According to HSE06, a Ba atom occupying a Hf lattice site neighboring a Zr atom occupying a Hf lattice site in monoclinic HfO2 (P2_1/c) (charge -1, spin 1/2, about C1 symmetry, nucleus: O with 3 Hf at 2.05 to 2.12 Å, 2.66 Å from the atom with the most spin) (remark: this charge is never the stable one) has a p-orbital spin population in the atom's PAW sphere of 0.019 electrons.